First-principles data

- O12Tm6U [No. 148], at 600 K: r2SCAN lattice thermal conductivity κL 2.7 W/(m K), lattice thermal conductivity κl in the absence of isotopic disorder 2.7 W/(m K), phonon thermal conductivity κph in grains of size 100 nm 2.1 W/(m K), lattice component of thermal diffusivity 0.91 mm²/s, CV/V 2.91 MJ/(m³ K), Cv-weighted anharmonic phonon linewidth as % of frequency 4.5
- BaNpO4(OH)·H2O [No. 2]: r2SCAN cell volume per atom 13.1 A^3/atom
- BiCsO2 [No. 15]: r2SCAN first-neighbor distance r(Bi–O) 2.08 Å, first-neighbor distance r(Cs–O) 3.00 Å
- Mo2Se3Te [No. 156], at 600 K: r2SCAN+rVV10 median mean free path Λ of thermal energy carriers 53 nm, κ-weighted median phonon speed 2.6 km s⁻¹, median heat-carrier lifetime 16 ps